First-principles data

[r2SCAN] CuPtAsS2 in Cmc2_1: shear modulus = 53 GPa, Young's modulus = 137 GPa
[r2SCAN] IrSbSe4 in C2/m: shear modulus = 20 GPa, Young's modulus = 48 GPa
[r2SCAN] Sc2CuAl3 in R-3m: shear modulus = 72 GPa, Young's modulus = 175 GPa
[PBEsol] ZrCoGa5 in P4/mmm: shear modulus = 63 GPa, Young's modulus = 162 GPa